Simulation summary

PET-MAD-S 1.6 (machine-learned potential) gives BaSrIn4P4 (space group P2/m) a volume of 27.3 Å³/atom. r2SCAN gives ZrV2N4 (space group Cmcm) a volume of 9.7 Å³/atom.